Simulation summary

Sc-Ni-Rh compound Sc6Ni2Rh (Immm) by PBEsol+DMFT at 600 K with a fixed double counting, paramagnetic -> DMFT gap in the paramagnetic phase 0.0 eV, correlation-induced mass enhancement calculated with DMFT 1.04, electronic specific heat coefficient γ per formula unit from dynamical mean-field theory 21.9 mJ/(mol K²), highest DMFT-calculated instantaneous local moment along the quantization axis 1.19 Bohr magnetons, maximum single-axis long-lived local moment of the paramagnetic phase from DMFT 0.05 Bohr magnetons
Li2SiS3 (Cmc2_1) by r2SCAN meta-GGA -> formation enthalpy -1.21 eV per atom
Nb2CrB2 (niobium chromium boride) (P4/mbm) by r2SCAN meta-GGA -> cell volume per atom 11.4 Å³ per atom
cubic antiperovskite Mg3SbN by r2SCAN+rVV10 -> net magnetization 0.00 μB/atom
Ag2MgGeTe4 (I-42m) by AFQMC on cohesion (against r2SCAN) -> AFQMC correction to the cohesive energy 0.05 eV per atom
Mg2MnTa2O8 (magnesium manganese tantalum oxide) (C2/c) by r2SCAN+U -> bulk modulus B0 146 GPa
InAlO3 (R3c) by r2SCAN meta-GGA -> bulk modulus B0 191 GPa
Rb4As2S5(010) surface (Cm) by r2SCAN meta-GGA -> surface energy σ 0.28 J/m2
PtCrO4 (I41md) by r2SCAN+U -> cell volume per atom 10.2 Å³ per atom
NiFeS4 (P21/c) by r2SCAN meta-GGA -> net magnetization 0.00 μB/atom
gamma-dicalcium silicate(100) surface by r2SCAN meta-GGA -> ionization potential 4.55 eV
ScIr2B2 (scandium iridium boride) (I4/mmm), (112) slab by r2SCAN meta-GGA -> surface energy σ 2.00 J/m2